Computed values

According to PBEsol, InAuNiSn in P3m1 has a resistivity times mean free path, ρλ (in the basal plane) of 7.618 10⁻¹⁶ Ω m² and a resistivity times mean free path, ρλ (along c) of 14.99 10⁻¹⁶ Ω m².